Calculated properties

tetragonal KLiMgTe2 (I-4m2) / PET-OMAD-S (machine-learned potential) / bulk modulus: 19 GPa
rhombohedral V2Se3 (R-3c) / DFT-PBEsol (remark: not the ground state; doubtful) / bulk modulus: 108 GPa
tetragonal Rb3TaO8 (I-42m) / DFT-PBEsol / bulk modulus: 32 GPa
monoclinic Y3LuSb2Te2 (Cm) / DFT-PBEsol / bulk modulus: 67 GPa